Calculated properties

Within GGA-PBEsol, Ca<sub>3</sub>Mn<sub>2</sub>O<sub>7</sub> [No. 63] ((001) plane strained biaxially by -3.6%, remaining dimensions unchanged) is found to have a net magnetic moment of 0.50 μB per atom. ScCr<sub>5</sub>Sn<sub>2</sub>C<sub>2</sub> [No. 139] was studied in r²SCAN, where its net magnetic moment equals 1.33 μB per atom. Within optB86b-vdW, CdMn<sub>3</sub>Te<sub>4</sub> [No. 164] (at 1.5 GPa) is found to have a net magnetic moment of 0.60 μB per atom. Within DFT-LDA, Mg3FeTe4 [P-4m2] (+2.4% biaxial strain in the (110) plane) is found to have a net magnetic moment of 0.00 μB per atom. Within GGA-PBEsol, Ca<sub>4</sub>FeTaO<sub>8</sub> [No. 65] is found to have a net magnetic moment of 0.07 μB per atom. FeZnAsCl [No. 8] (+2.4% equibiaxial strain in (001)) was studied in LAK, where its net magnetic moment equals 0.00 μB per atom. Within r²SCAN, Co5Al3O9F [Pm] is found to have a net magnetic moment of 0.17 μB per atom. Within GGA-PBE, Ni<sub>2</sub>Cu [No. 164] is found to have a net magnetic moment of 0.00 μB per atom. Within DFT-LDA, a sheet of NiCoSeTe (remark: doubtful: it relaxed to a cell whose proportions differ from the given one's by over 8%) is found to have a net magnetic moment of 0.00 μB per atom. Within PBE+D3(BJ), Ruddlesden–Popper Sr<sub>3</sub>Co<sub>2</sub>O<sub>5</sub>Cl<sub>2</sub> (under uniaxial strain of +0.75% in the [110] direction) (remark: doubtful) is found to have a net magnetic moment of 0.26 μB per atom. TiTaO4 [P-4m2] (on the lattice of YTaO4) was studied in GGA-PBE, where its net magnetic moment equals 0.15 μB per atom. Co3In6Al3Ge [P63/mmc] was studied in GGA-PBE, where its net magnetic moment equals 0.00 μB per atom. Within GGA-PBE, CaCo<sub>2</sub>Ga<sub>3</sub> [No. 63] is found to have a net magnetic moment of 0.00 μB per atom. In the lab, FeSi (phase not stated) shows a saturation moment per atom of 0.1 μB (5 K, disordered alloy, per Fe atom, magnetisation measurements). Within TPSS, FeSi [No. 194] (initialized in the wurtzite phase) is found to have a net magnetic moment of 0.83 μB per atom. Within r²SCAN, BaMnGe<sub>2</sub>O<sub>7</sub> [No. 63] is found to have a net magnetic moment of 0.00 μB per atom. Fe3Co3Pb2C2 [Pmmm] was studied in DFT-LDA, where its net magnetic moment equals 0.06 μB per atom. FeTe [No. 194] was studied in GGA-PBEsol, where its net magnetic moment equals 0.72 μB per atom. Within AM05, FeCo<sub>3</sub> [No. 123] ((100) plane strained biaxially by +2%, remaining dimensions unchanged) is found to have a net magnetic moment of 1.91 μB per atom. Within r²SCAN, SrFe<sub>2</sub>F<sub>8</sub> [No. 97] is found to have a net magnetic moment of 0.00 μB per atom. Within vdW-DF-cx, PbMnCl<sub>6</sub> [No. 51] is found to have a net magnetic moment of 0.49 μB per atom. Within BLYP, CrGeTe2 [Pnnm] (+0.8% biaxial strain in the (001) plane) is found to have a net magnetic moment of 1.00 μB per atom. Fe4RhCo3 [P4/mmm] (at 6 GPa) was studied in optB86b-vdW, where its net magnetic moment equals 2.14 μB per atom. Within GGA-PBE, MoVSSe3 [P3m1] (+2% biaxial strain in the (0001) plane) is found to have a net magnetic moment of 0.13 μB per atom. Within r²SCAN, CuAgCr<sub>2</sub>Ti<sub>2</sub>S<sub>8</sub> [No. 44] is found to have a net magnetic moment of 0.43 μB per atom.